Calculated properties

When an O atom (neighbours In at 2.07 Å (which has 5 O), In at 2.08 Å (5 O), In at 2.14 Å (6 O); 2.42 Å from the defect) at an O vacancy (charge +1; the missing O was bonded to 3 In and 1 Zn; nearest metals In at 2.0 Å, In at 2.3 Å, Zn at 2.4 Å, In at 2.4 Å and Zn at 3.2 Å) in amorphous In-Ga-Zn oxide (In:Ga:Zn = 4:1:1) is calculated with HSE06 on r2SCAN geometries (remark: a learned potential made the glass; it may ionize in a larger cell; this form is never the stable one in HSE06), the atomic s spin population ρ_s in the PAW sphere is 0.006 electrons and the p contribution to the atom's net spin in its projector augmented-wave (PAW) sphere is 0.035 electrons.

When an O atom (neighbours Zn at 1.90 Å (which has 4 O), In at 2.07 Å (5 O), In at 2.08 Å (4 O); 2.48 Å from the defect) at an O vacancy holding two H (charge +1; as two H on metals; the missing O was bonded to 2 In and 1 Ga; nearest metals Ga at 1.7 Å, In at 2.0 Å, In at 2.4 Å, Ga at 3.3 Å and Zn at 3.9 Å) in amorphous InGaZnO4 of low density (4.75 g/cm³) is calculated with LAK on r2SCAN geometries (remark: a learned potential made the glass; the structure isn't a minimum in HSE06; this form is never the stable one in HSE06), the atomic s spin population ρ_s in the PAW sphere is 0.005 electrons and the p contribution to the atom's net spin in its projector augmented-wave (PAW) sphere is 0.045 electrons.

When an O atom (neighbours In at 2.04 Å (which has 4 O), In at 2.12 Å (5 O), In at 2.22 Å (6 O); 2.57 Å from the defect) at an O vacancy (charge +1; the missing O was bonded to 3 In and 1 Ga; nearest metals Ga at 1.9 Å, In at 2.1 Å, In at 2.4 Å, In at 2.5 Å and In at 3.7 Å) in amorphous indium-gallium oxide (3:1 In:Ga) is calculated with r2SCAN (remark: a learned potential made the glass; this form is never the stable one in HSE06), the atomic s spin population ρ_s in the PAW sphere is 0.006 electrons and the p contribution to the atom's net spin in its projector augmented-wave (PAW) sphere is 0.063 electrons.

When an O atom (neighbours Ga at 1.83 Å (which has 3 O), Ga at 1.84 Å (4 O), In at 2.16 Å (5 O); 3.55 Å from the defect) at an O vacancy holding one H (charge 0; as H on metal; the missing O was bonded to 3 Ga; nearest metals Ga at 1.8 Å, Ga at 2.0 Å, Ga at 2.7 Å, Ga at 3.1 Å and Ga at 3.4 Å) in amorphous indium-gallium oxide (1:5 In:Ga) is calculated with LAK on r2SCAN geometries (remark: a learned potential made the glass; this form is never the stable one in HSE06), the atomic s spin population ρ_s in the PAW sphere is 0.009 electrons and the p contribution to the atom's net spin in its projector augmented-wave (PAW) sphere is 0.064 electrons.

When an O atom (neighbours Ga at 1.98 Å (which has 5 O), In at 2.10 Å (5 O), Ga at 2.13 Å (4 O), In at 2.15 Å (6 O); 2.5 Å from the defect) at an O vacancy holding two H (charge +1; as H2; the missing O was bonded to 1 In and 2 Ga; nearest metals Ga at 2.1 Å, In at 2.5 Å, Ga at 2.6 Å, Ga at 2.9 Å and Ga at 3.4 Å) in amorphous mixed oxide of indium, gallium and zinc in the atomic proportions 1:4:1 is calculated with r2SCAN (remark: a learned potential made the glass; this form is never the stable one in HSE06), the atomic s spin population ρ_s in the PAW sphere is 0.003 electrons and the p contribution to the atom's net spin in its projector augmented-wave (PAW) sphere is 0.030 electrons.

We ran LAK on r2SCAN geometries on a Ga atom (neighbours O at 1.82, 1.83, 1.88 and 1.91 Å; H at 2.19 Å; nearest metal Ga at 3.06 Å; 2.19 Å from the defect) at interstitial H (charge 0; as H on metal; nearest metals Zn at 1.8 Å, Ga at 2.2 Å, In at 2.5 Å, Ga at 3.2 Å and Ga at 3.4 Å) in amorphous mixed oxide of indium, gallium and zinc in the atomic proportions 2:3:1 (remark: a learned potential made the glass; the structure isn't a minimum in HSE06; this form is never the stable one in HSE06) and found that its atomic s spin population ρ_s in the PAW sphere is -0.004 electrons, its p contribution to the atom's net spin in its projector augmented-wave (PAW) sphere is -0.002 electrons and its local d spin magnetization in the PAW sphere is 0.007 electrons.

When a Zn atom (neighbours O at 1.96, 1.98, 1.99 and 2.05 Å; nearest metal Zn at 2.86 Å; 3.84 Å from the defect) at interstitial H (charge 0; as H on metal; nearest metals Zn at 1.9 Å, Zn at 2.2 Å, Zn at 2.7 Å, Zn at 2.7 Å and Zn at 2.9 Å) in amorphous indium-zinc oxide (1:3 In:Zn) is calculated with LAK on r2SCAN geometries (remark: a learned potential made the glass; this form is never the stable one in HSE06), the atomic s spin population ρ_s in the PAW sphere is 0.000 electrons, the p contribution to the atom's net spin in its projector augmented-wave (PAW) sphere is 0.003 electrons and the local d spin magnetization in the PAW sphere is 0.006 electrons.

We ran LAK on r2SCAN geometries on a Zn atom (neighbours O at 1.92, 1.95 and 2.01 Å; nearest metal Ga at 2.85 Å; 1.58 Å from the defect) at an O vacancy (charge +1; the missing O was bonded to 2 Ga and 1 Zn; nearest metals Zn at 1.6 Å, Ga at 1.7 Å, Ga at 3.1 Å, Ga at 3.3 Å and Ga at 3.3 Å) in amorphous gallium-zinc oxide (2:1 Ga:Zn) (remark: a learned potential made the glass; this form is never the stable one in HSE06) and found that its atomic s spin population ρ_s in the PAW sphere is 0.068 electrons, its p contribution to the atom's net spin in its projector augmented-wave (PAW) sphere is 0.060 electrons and its local d spin magnetization in the PAW sphere is 0.006 electrons.

When an O atom (neighbours Ga at 1.82 Å (which has 3 O), Ga at 1.85 Å (4 O), Zn at 2.10 Å (4 O); 1.46 Å from the defect) at an O vacancy (charge +1; the missing O was bonded to 3 Ga; nearest metals Ga at 1.8 Å, Ga at 2.0 Å, Ga at 2.1 Å, Zn at 3.3 Å and Zn at 3.6 Å) in amorphous gallium-zinc oxide (1:1 Ga:Zn) is calculated with HSE06 on r2SCAN geometries (remark: a learned potential made the glass; this form is never the stable one in HSE06), the atomic s spin population ρ_s in the PAW sphere is 0.007 electrons and the p contribution to the atom's net spin in its projector augmented-wave (PAW) sphere is 0.082 electrons.

When a Ga atom (neighbours O at 1.88, 1.91 and 1.94 Å; nearest metal In at 2.99 Å; 1.81 Å from the defect) with the most spin in its sphere at an O vacancy holding one H (charge 0; as H on metal; the missing O was bonded to 3 In and 1 Ga; nearest metals Ga at 1.8 Å, In at 2.4 Å, In at 2.5 Å, In at 2.6 Å and Ga at 3.4 Å) in amorphous mixed oxide of indium, gallium and zinc in the atomic proportions 2:1:2 is calculated with r2SCAN (remark: a learned potential made the glass; it may ionize in a larger cell; this form is never the stable one in HSE06), the atomic s spin population ρ_s in the PAW sphere is 0.181 electrons, the p contribution to the atom's net spin in its projector augmented-wave (PAW) sphere is 0.131 electrons and the local d spin magnetization in the PAW sphere is -0.003 electrons.

We ran HSE06 on r2SCAN geometries on a Ga atom (neighbours O at 1.78, 1.84 and 1.85 Å; nearest metal In at 2.88 Å; 4.68 Å from the defect) with the most spin in its sphere at an O vacancy holding one H (charge 0; as H on metal; the missing O was bonded to 1 In and 2 Ga; nearest metals Ga at 1.6 Å, Ga at 1.7 Å, In at 2.9 Å, Ga at 3.1 Å and Ga at 3.2 Å) in amorphous indium-gallium oxide (1:2 In:Ga) (remark: a learned potential made the glass; this form is never the stable one in HSE06) and found that its atomic s spin population ρ_s in the PAW sphere is 0.084 electrons, its p contribution to the atom's net spin in its projector augmented-wave (PAW) sphere is 0.121 electrons and its local d spin magnetization in the PAW sphere is 0.013 electrons.

We ran r2SCAN on an In atom (neighbours O at 2.06, 2.07, 2.08, 2.13 and 2.50 Å; nearest metal Ga at 3.11 Å; 2.34 Å from the defect) at an O vacancy (charge +1; the missing O was bonded to 3 In and 1 Zn; nearest metals In at 2.0 Å, Zn at 2.1 Å, In at 2.3 Å, In at 2.3 Å and In at 3.7 Å) in amorphous In-Ga-Zn oxide (In:Ga:Zn = 2:1:1) (remark: a learned potential made the glass; it may ionize in a larger cell; this form is never the stable one in HSE06) and found that its atomic s spin population ρ_s in the PAW sphere is 0.010 electrons, its p contribution to the atom's net spin in its projector augmented-wave (PAW) sphere is 0.006 electrons and its local d spin magnetization in the PAW sphere is 0.003 electrons.

When an H atom (neighbours Zn at 1.62 Å (which has 3 O), Zn at 1.71 Å (3 O); nearest O at 2.58 and 2.71 Å) at an O vacancy holding one H (charge 0; as H on metal; the missing O was bonded to 2 In and 2 Zn; nearest metals Zn at 1.9 Å, In at 2.0 Å, Zn at 2.0 Å, In at 2.5 Å and In at 3.5 Å) in amorphous mixed oxide of indium, gallium and zinc in the atomic proportions 2:1:3 is calculated with LAK on r2SCAN geometries (remark: a learned potential made the glass; it may ionize in a larger cell; this form is never the stable one in HSE06), the atomic s spin population ρ_s in the PAW sphere is 0.018 electrons.

When an In atom (neighbours O at 2.05, 2.05, 2.08 and 2.25 Å; nearest metal Ga at 3.03 Å; 1.97 Å from the defect) with the most spin in its sphere at an O vacancy (charge +1; the missing O was bonded to 3 In; nearest metals In at 2.0 Å, In at 2.0 Å, In at 2.4 Å, Ga at 3.2 Å and In at 3.5 Å) in amorphous indium-gallium oxide (1:1 In:Ga) is calculated with LAK on r2SCAN geometries (remark: a learned potential made the glass; this form is never the stable one in HSE06), the atomic s spin population ρ_s in the PAW sphere is 0.068 electrons, the p contribution to the atom's net spin in its projector augmented-wave (PAW) sphere is 0.057 electrons and the local d spin magnetization in the PAW sphere is 0.010 electrons.

We ran r2SCAN on an In atom (neighbours O at 2.05, 2.24, 2.26, 2.29 and 2.57 Å; nearest metal Ga at 2.90 Å; 1.96 Å from the defect) with the most spin in its sphere at an O vacancy (charge +1; the missing O was bonded to 3 In; nearest metals In at 2.0 Å, In at 2.2 Å, In at 2.8 Å, Ga at 3.3 Å and Ga at 3.9 Å) in amorphous mixed oxide of indium, gallium and zinc in the atomic proportions 1:2:1 (remark: a learned potential made the glass; this form is never the stable one in HSE06) and found that its atomic s spin population ρ_s in the PAW sphere is 0.092 electrons, its p contribution to the atom's net spin in its projector augmented-wave (PAW) sphere is 0.053 electrons and its local d spin magnetization in the PAW sphere is 0.007 electrons.

When an O atom (neighbours Ga at 1.84 Å (which has 4 O), Ga at 1.87 Å (3 O), Zn at 2.00 Å (4 O); 2.95 Å from the defect) at an O vacancy (charge +1; the missing O was bonded to 2 Ga and 2 Zn; nearest metals Zn at 1.4 Å, Ga at 1.8 Å, Zn at 2.3 Å, Ga at 2.3 Å and Ga at 3.4 Å) in amorphous In-Ga-Zn oxide (In:Ga:Zn = 1:3:2) is calculated with r2SCAN (remark: a learned potential made the glass; this form is never the stable one in HSE06), the atomic s spin population ρ_s in the PAW sphere is 0.005 electrons and the p contribution to the atom's net spin in its projector augmented-wave (PAW) sphere is 0.051 electrons.